When a complex of Hf at the Al position and an O interstitial in alpha-aluminum(III) oxide (charge +2, spin 1/2, about C1 symmetry, nucleus: O with 4 Al at 1.87 to 2.03 Å, 3.55 Å from the atom with the most spin) is calculated with PBEsol on HSE06 geometries, the isotropic hyperfine parameter a for ¹⁷O is -3.57 MHz, the axial component of the ¹⁷O hyperfine tensor, (A∥ − A_iso)/2 is -3.86 MHz, the ¹⁷O quadrupole coupling constant is 2.16 MHz and the net unpaired spin inside the atomic Voronoi polyhedron is 0.023 electrons. We ran HSE06 hybrid DFT on Y on Zr's site next to Y on Zr's site in monoclinic ZrO2 [P21/c] (charge -1, spin 1/2, about C1 symmetry, nucleus: O with 1 Zr at 2.12 Å and 2 Y at 2.27 to 2.34 Å, with the most spin) (remark: this charge is never the stable one) and found that its isotropic hyperfine parameter a for ¹⁷O is -40.3 MHz, its axial component of the ¹⁷O hyperfine tensor, (A∥ − A_iso)/2 is -124 MHz, its ¹⁷O quadrupole coupling constant is -15.5 MHz, its quadrupole asymmetry parameter is 0.17, its net unpaired spin inside the atomic Voronoi polyhedron is 0.849 electrons and its s contribution to the site's PAW-sphere spin magnetisation is 0.011 electrons. When Rh at the Hf position in monoclinic hafnium(IV) oxide (charge +2, spin 3/2, about C1 symmetry, nucleus: O with 3 Hf at 2.05 to 2.12 Å, 5.18 Å from the atom with the most spin) is calculated with r2SCAN on HSE06 geometries (remark: a lower, rearranged state exists; in a test radical the isotropic part was over 25% off the all-electron value), the isotropic hyperfine parameter a for ¹⁷O is -5.40 MHz and the axial component of the ¹⁷O hyperfine tensor, (A∥ − A_iso)/2 is -5.55 MHz.